Simulation summary

crystal & symmetry & theory & min. optical phonon freq. at Γ (imag. as negative) [cm^-1] & relative permittivity εr (electronic contribution, averaged over directions) & long-wavelength refractive index n∞ averaged over polarisation directions & birefringence (ne − no) \\
\hline
Lu2SrSe4 & Fd-3m & DFT (r2SCAN) & 44.44 & 5.114 & 2.261 & 0.000 \\